DFT results

ScTiSi in P4/nmm, no. 129 by PET-OMat-S (machine-learned potential) → E_f -0.69 eV/atom
MgIn3Ga2O8 in Imm2, no. 44 by r2SCAN+D3(BJ) (remark: doubtful: it includes the strain energy of another functional's geometry) → E_f -2.02 eV/atom
NbW2Ge2Si4 in I4mm, no. 107 by MACE-MPA-0 (machine-learned potential) → E_f -0.28 eV/atom
Zr4TiIn3 in I4/mmm, no. 139 by DFT-LDA (remark: doubtful: it includes the strain energy of another functional's geometry) → E_f -0.31 eV/atom